crystal & space group & functional & remark & mixing enthalpy with respect to Pa-3 NiTe2 and Pa-3 CoTe2 [meV/atom] \\
\hline
Co1 Ni1 Te4 & P21/c & vdW-DF-cx & doubtful: it includes the strain energy of another functional's geometry & -2.142 \\